First-principles data

compound	case	functional	remark	result
a free-standing (111) film of 5 cation layers cut from polar orthorhombic (Pca21) HfO2	polar axis c, at +1.5% biaxial strain, with 1 × (OH⁻ added on the positive face and H⁺ added on the negative face) per 46 Å² cell	r2SCAN+rVV10	not checked against measurements	average cation–OH bond length for 2-fold coordinated OH on the positive polar surface 2.22 Å; mean net charge from Bader analysis of OH with 2 cation neighbours on the polarisation's positive face -0.69 e
substrate-free Hf₀.₅Zr₀.₅O₂ film with a thickness of 2 cation layers, cut parallel to the (100) plane of the polar Pca21 crystal	polarization along the c axis, alternating Hf/Zr layers, coverage of 2 H₂O per 26 Å² on each surface	r2SCAN+rVV10	not checked against measurements	average cation–OH bond length for 2-fold coordinated OH on the positive polar surface 2.21 Å; mean net charge from Bader analysis of OH with 2 cation neighbours on the polarisation's positive face -0.70 e; mean M–(μ_1-H₂O) distance on the P+ side 2.30 Å; ⟨q_Bader⟩ for H₂O coordinated by 1 cation on the positive polar face 0.02 e